Simulation summary

crystal, symmetry, system, functional, remark, result
ReRh2, Cmcm, at 5 GPa, PET-OMat-S (machine-learned potential), -, lowest optical-branch frequency at the BZ center (negative for an imaginary mode) 93.18 cm-1
MoZn4Zr, F-43m, "+1% biaxial strain in the (111) plane, other dimensions held", r2SCAN, -, lowest optical-branch frequency at the BZ center (negative for an imaginary mode) 99.11 cm-1
B2GaP3, P3m1, -, HSE06, -, lowest optical-branch frequency at the BZ center (negative for an imaginary mode) 112.9 cm-1
Sc2AlN3, I4/mmm, at 4.5 GPa, PBEsol, -, lowest optical-branch frequency at the BZ center (negative for an imaginary mode) 172.0 cm-1
Ag3CuTi2, P-6m2, -0.75% biaxial strain in the (11-20) plane, r2SCAN, -, lowest optical-branch frequency at the BZ center (negative for an imaginary mode) 35.77 cm-1
CuGaTi4, I422, -, PET-OMat-S (machine-learned potential), -, lowest optical-branch frequency at the BZ center (negative for an imaginary mode) 99.84 cm-1
tetradymite-type Bi2SeTe2, -, +1.5% uniaxial strain along [1-100], GFN1-xTB (tight binding), -, lowest optical-branch frequency at the BZ center (negative for an imaginary mode) 41.63 cm-1
BiF6Tl, R-3, -, PBEsol, -, lowest optical-branch frequency at the BZ center (negative for an imaginary mode) 66.26 cm-1; mean high-frequency relative permittivity 3.109; direction-averaged n(0) 1.763
As4IrNiRu2Sr2, C222, "-3.6% biaxial strain in the (010) plane, other dimensions held", r2SCAN, -, lowest optical-branch frequency at the BZ center (negative for an imaginary mode) 26.03 cm-1
Ga2NSb, P-4m2, -, PBEsol, -, lowest optical-branch frequency at the BZ center (negative for an imaginary mode) 32.92 cm-1
CGe5, I-4m2, -, PBEsol, "metallic, and in good metals electrons carry most of the heat; the lattice part leaves out scattering by electrons, so may be too high", "lowest optical-branch frequency at the BZ center (negative for an imaginary mode) 65.73 cm-1; mean phonon thermal conductivity κ_ph at a temperature of 300 K 17.49 W/m-K; lattice thermal conductivity perpendicular to the c axis at 300 K 18.67 W/m-K; κ_L,c(300 K) 15.13 W/m-K; directionally averaged lattice thermal conductivity at 300 K without isotope scattering 19.24 W/m-K"
CaInSiH, P3m1, on the lattice of CaInGeH, PBEsol, -, lowest optical-branch frequency at the BZ center (negative for an imaginary mode) 123.8 cm-1
OSc6, P-31m, at 2 GPa, PBEsol, -, lowest optical-branch frequency at the BZ center (negative for an imaginary mode) 155.8 cm-1
FeB-type hafnium monosilicide, Pnma, -, PET-MAD-S 1.6 (machine-learned potential), -, lowest optical-branch frequency at the BZ center (negative for an imaginary mode) 107.2 cm-1
AlGeO3, P-31m, -, PET-MAD-S 1.6 (machine-learned potential), -, "lowest optical-branch frequency at the BZ center (negative for an imaginary mode) 195.8 cm-1; mean phonon thermal conductivity κ_ph at a temperature of 300 K 34.67 W/m-K; lattice thermal conductivity perpendicular to the c axis at 300 K 39.52 W/m-K; κ_L,c(300 K) 24.96 W/m-K; directionally averaged lattice thermal conductivity at 300 K without isotope scattering 35.93 W/m-K"
Fe5Pb, P-3m1, -, PET-OMat-S (machine-learned potential), -, lowest optical-branch frequency at the BZ center (negative for an imaginary mode) 111.4 cm-1
F6Li2MoNa, R-3, +1.5% uniaxial strain along [0001], HSE06, -, lowest optical-branch frequency at the BZ center (negative for an imaginary mode) 102.6 cm-1
BiBrCa2, R-3m, -, PBEsol, -, lowest optical-branch frequency at the BZ center (negative for an imaginary mode) 44.75 cm-1
AlS2Sb3Se4, Cm, -, r2SCAN, -, lowest optical-branch frequency at the BZ center (negative for an imaginary mode) -45.90 cm-1
CuHf4Pt, P4/mmm, -, r2SCAN, -, lowest optical-branch frequency at the BZ center (negative for an imaginary mode) 57.92 cm-1
Cs4Pt2S2SeTe, Cm, -, PET-OMAD-S (machine-learned potential), -, lowest optical-branch frequency at the BZ center (negative for an imaginary mode) 37.50 cm-1
CGaTaTi, P-3m1, on the lattice of HfTaGaC, MACE-MPA-0 (machine-learned potential), -, lowest optical-branch frequency at the BZ center (negative for an imaginary mode) 64.87 cm-1
STi2, P6_3/mmc, on the lattice of Hf2S, PET-OMAD-S (machine-learned potential), -, lowest optical-branch frequency at the BZ center (negative for an imaginary mode) 88.20 cm-1
Ga3Ge2NiSc3, P-62m, -, SevenNet-0 (machine-learned potential), -, lowest optical-branch frequency at the BZ center (negative for an imaginary mode) 78.36 cm-1
BaMg5P4, P-3m1, -, r2SCAN, -, lowest optical-branch frequency at the BZ center (negative for an imaginary mode) 74.92 cm-1; mean high-frequency relative permittivity 7.684; direction-averaged n(0) 2.772
S3Se5W4, P3m1, -2.4% biaxial strain in the (0001) plane, GFN1-xTB (tight binding), doubtful: it relaxed to a cell whose proportions differ from the given one's by over 8%, lowest optical-branch frequency at the BZ center (negative for an imaginary mode) 17.51 cm-1
ZrGe, Cmcm, +3% biaxial strain in the (001) plane, r2SCAN, -, lowest optical-branch frequency at the BZ center (negative for an imaginary mode) 89.02 cm-1
Ca2KP2Rb, P4mm, -, PET-OMat-S (machine-learned potential), -, lowest optical-branch frequency at the BZ center (negative for an imaginary mode) 48.28 cm-1
MgGaPd2, Fm-3m, -, PBEsol, -, lowest optical-branch frequency at the BZ center (negative for an imaginary mode) 117.5 cm-1; dimensionless electron–phonon coupling λ_el-ph 0.512; electron mean free path at 300 K 11.18 nm
chlorine (Cl), P2_1/c, at 1.5 GPa, rVV10, -, lowest optical-branch frequency at the BZ center (negative for an imaginary mode) 80.36 cm-1
NbRu6Ta, P4/mmm, -, HSE06, -, lowest optical-branch frequency at the BZ center (negative for an imaginary mode) 107.1 cm-1
B2Ga2InP5, Cm, -, PBEsol, -, lowest optical-branch frequency at the BZ center (negative for an imaginary mode) 61.22 cm-1